Computed values

Mg2C2O3Te3 (C2) by DFT (PBE) -> d_avg (Te site to first-shell neighbours) 2.200 Å
BiSbTe3 (C2/m) by r²SCAN+D3(BJ) -> d_avg (Te site to first-shell neighbours) 2.953 Å
SnPTe3 (C2/m) by rev-vdW-DF2 -> d_avg (Te site to first-shell neighbours) 2.494 Å
Bi4O3Te3 (C2) by PBE+D3(BJ) -> d_avg (Te site to first-shell neighbours) 3.059 Å
PbGe3Te4 (Pm) by r²SCAN+rVV10 -> d_avg (Te site to first-shell neighbours) 2.838 Å
K3GaTe3 (P21/c) by DFT (PBE) -> d_avg (Te site to first-shell neighbours) 2.679 Å
SnTeClI (Cm) by PBE+D3(BJ) -> d_avg (Te site to first-shell neighbours) 2.894 Å
Sc4O3Te3 (P2/m) by DFT (PBE) -> d_avg (Te site to first-shell neighbours) 3.094 Å